According to r2SCAN on r2SCAN+rVV10 geometries, a surface Ge atom (bonded to 3 Ge, and to Si of the adsorbate; level with the adsorbate-free surface's top heavy atom) beside the adsorbed product of the step Ge-H* + Si2Cl6 → Ge-Si(SiCl3)Cl2* + HCl (SiCl3 = trichlorosilyl) on hydrogen-passivated Ge(100)-2×1 surface with a single H on every dimer atom (coverage 0.78 per nm²) (remark: the product may have lower forms) has a ground-state Bader charge of Ge of -0.09 e and a q_Bader(Ge) with the core hole (hole charge included) of -0.56 e.